Calculated properties

1. substitutional Cl on the Ru site at the RuAl(110)/Ti(0001) coincidence interface, substituting on the most compressed Ru site, one solute atom per 1.26 nm², matched at 10:18 surface cells, rotated by 5.3°, Ti strained by -2.2% and -4.2%: r²SCAN (remark: not checked against measurements; an idealized interface, with no sites tried inside the Ti; a lower structure may exist; a lower, rearranged form isn't counted) segregation energy E<sub>seg</sub> (zero: solute substituting in bulk RuAl, negative: bound) -0.03 eV
2. S replacing Ru at the coincidence heterointerface of RuAl(110) and the N-terminated (111) face of TiN, Ru replaced by a solute atom 0.9 Å from the interface, coverage one solute per 1.64 nm², 13 and 21 surface cells matched, relative rotation 11.3°, TiN strained 1.7% and -1.2%: r²SCAN (remark: not checked against measurements; an idealized interface, with no sites tried inside the TiN) segregation energy E<sub>seg</sub> (zero: solute substituting in bulk RuAl, negative: bound) -1.31 eV